First-principles data

We ran r²SCAN on Fe$_{14}$AlSi [Cmmm, orthorhombic] (remark: doubtful) and found that its formation energy is -0.09 eV atom⁻¹.